We ran r²SCAN on CuFeS₂ (copper iron disulfide) (space group #122) and found that its density is 4.23 g/cm3, its energy above the lowest-energy combination of other phases is -82 meV per atom and its cohesive energy is 4.16 eV atom⁻¹. In the lab, it shows a density of 4.2 g/cm³. When MgZnPo₂ (space group #115) is calculated with r²SCAN, the density is 6.16 g/cm3, the energy above the lowest-energy combination of other phases is 19 meV per atom and the cohesive energy is 2.41 eV atom⁻¹. We ran GGA-PBE on LaAl intermetallic (space group #63) and found that its density is 4.67 g/cm3, its energy above the lowest-energy combination of other phases is 58 meV per atom, its cohesive energy is 4.18 eV atom⁻¹ and its DOS at E_F is 1.01 per eV per atom. When Np4Se7S3 (space group Pm) is calculated with r2SCAN+rVV10, the density is 8.55 g/cm3, the cohesive energy is 4.90 eV atom⁻¹ and the DOS at E_F is 0.52 per eV per atom. We ran r2SCAN+rVV10 on Tl₆MgI₁₀ (thallium magnesium iodide) (space group #163) and found that its density is 6.75 g/cm3, its energy above the lowest-energy combination of other phases is -9 meV per atom and its cohesive energy is 2.54 eV atom⁻¹. We ran r²SCAN on FeNiP (space group P-62m) and found that its density is 7.37 g/cm3, its energy above the lowest-energy combination of other phases is 48 meV per atom, its cohesive energy is 4.62 eV atom⁻¹ and its DOS at E_F is 0.16 per eV per atom. When La₂Rh₂Sn intermetallic (space group #127) is calculated with GGA-PBE, the density is 8.48 g/cm3, the cohesive energy is 5.40 eV atom⁻¹ and the DOS at E_F is 0.62 per eV per atom. We ran GGA-PBE on ferroelectric sodium nitrite and found that its density is 2.04 g/cm3, its energy above the lowest-energy combination of other phases is 10 meV per atom and its cohesive energy is 4.03 eV atom⁻¹. In the lab, it shows a density of 2.168 g/cm³ (body-centered orthorhombic). When NiCrO₃ (nickel chromium oxide) (space group #161) is calculated with r2SCAN+U, the density is 5.58 g/cm3 and the DOS at E_F is 0.195 per eV per atom. We ran r²SCAN on Pd₆HgAl intermetallic (space group #123) and found that its density is 11.70 g/cm3, its energy above the lowest-energy combination of other phases is 14 meV per atom, its cohesive energy is 3.98 eV atom⁻¹ and its DOS at E_F is 0.54 per eV per atom. When MnCl₂F (space group #15) is calculated with r2SCAN+U+rVV10, the density is 3.06 g/cm3 and the energy above the lowest-energy combination of other phases is 18 meV per atom. When Yb₂NiPb intermetallic (space group #38) is calculated with GGA-PBE, the density is 9.90 g/cm3, the energy above the lowest-energy combination of other phases is 167 meV per atom, the cohesive energy is 3.03 eV atom⁻¹ and the DOS at E_F is 1.22 per eV per atom. When YNBr (space group C2/m) is calculated with r2SCAN+rVV10, the density is 4.76 g/cm3 and the cohesive energy is 5.32 eV atom⁻¹. We ran r²SCAN on YFe₄Ge₂ (yttrium iron germanide) (space group #136) and found that its density is 7.14 g/cm3, its cohesive energy is 4.64 eV atom⁻¹ and its DOS at E_F is 0.505 per eV per atom. When Na₄PdO₃ (sodium palladium oxide) (space group #2) is calculated with r²SCAN, the density is 3.57 g/cm3 and the energy above the lowest-energy combination of other phases is 63 meV per atom. We ran GGA-PBE on HfFe₃B₂ (hafnium iron boride) (space group #191) (spin-restricted) and found that its density is 9.81 g/cm3, its cohesive energy is 6.06 eV atom⁻¹ and its DOS at E_F is 1.30 per eV per atom. When Ta₂ReOs intermetallic (space group #225) is calculated with GGA-PBE, the density is 18.83 g/cm3, the energy above the lowest-energy combination of other phases is 0 meV per atom, the cohesive energy is 8.47 eV atom⁻¹ and the DOS at E_F is 0.65 per eV per atom. When LiCuO2 (space group Fd-3m) is calculated with r²SCAN, the density is 4.98 g/cm3, the energy above the lowest-energy combination of other phases is 23 meV per atom and the cohesive energy is 4.05 eV atom⁻¹. When Ba₂ThMoO₆ (barium thorium molybdenum oxide) (space group #87) is calculated with r²SCAN, the density is 7.31 g/cm3, the energy above the lowest-energy combination of other phases is 73 meV per atom and the cohesive energy is 6.34 eV atom⁻¹. We ran r2SCAN+rVV10 on CuHgTeI (space group #51) and found that its density is 7.00 g/cm3 and its cohesive energy is 2.39 eV atom⁻¹. We ran r²SCAN on ZrCu₂Be₃ intermetallic (space group #191) and found that its density is 5.81 g/cm3, its energy above the lowest-energy combination of other phases is -9 meV per atom, its cohesive energy is 4.40 eV atom⁻¹ and its DOS at E_F is 0.30 per eV per atom. We ran r²SCAN on LiLaSi₂S₆ (space group #5) and found that its density is 2.80 g/cm3 and its cohesive energy is 4.51 eV atom⁻¹. We ran r²SCAN on EuHF3 (space group P21/m) and found that its density is 5.85 g/cm3 and its cohesive energy is 4.59 eV atom⁻¹. When NaBS₂O₈ (space group #81) is calculated with r²SCAN, the density is 2.61 g/cm3, the energy above the lowest-energy combination of other phases is 67 meV per atom and the cohesive energy is 4.69 eV atom⁻¹. We ran GGA-PBE on HfGeTe (space group P4/nmm) and found that its density is 9.69 g/cm3, its energy above the lowest-energy combination of other phases is 10 meV per atom, its cohesive energy is 4.84 eV atom⁻¹ and its DOS at E_F is 0.15 per eV per atom. In the lab, it shows a density of 9.88 g/cm³ (tetragonal, X-ray density). When CoO(OH) (cobalt(III) oxyhydroxide) (space group #31) is calculated with r²SCAN, the density is 5.60 g/cm3 and the cohesive energy is 4.42 eV atom⁻¹. Measurements on CoO(OH) (R-3m) find a density of 4.6 g/cm³. When K₂MgCrF₆ (potassium magnesium chromium fluoride) (space group #26) is calculated with r2SCAN+U, the density is 3.28 g/cm3 and the energy above the lowest-energy combination of other phases is 30 meV per atom. We ran r²SCAN on MgAu₂In intermetallic (space group #225) and found that its density is 11.86 g/cm3, its energy above the lowest-energy combination of other phases is 38 meV per atom, its cohesive energy is 3.15 eV atom⁻¹ and its DOS at E_F is 0.25 per eV per atom. When Cs₂PbVI₆ (cesium lead vanadium iodide) (space group #14) is calculated with GGA-PBE, the density is 4.83 g/cm3 and the cohesive energy is 2.70 eV atom⁻¹. We ran GGA-PBE on AgGaSeS (space group P21/c) and found that its density is 4.92 g/cm3 and its cohesive energy is 3.11 eV atom⁻¹. We ran r²SCAN on Ni₂PdF₆ (nickel palladium fluoride) (space group #136) and found that its density is 5.20 g/cm3, its energy above the lowest-energy combination of other phases is 13 meV per atom and its cohesive energy is 4.04 eV atom⁻¹. We ran r2SCAN+rVV10 on Fe₂ClF₅ (space group #44) and found that its density is 3.64 g/cm3, its energy above the lowest-energy combination of other phases is 47 meV per atom and its cohesive energy is 4.30 eV atom⁻¹.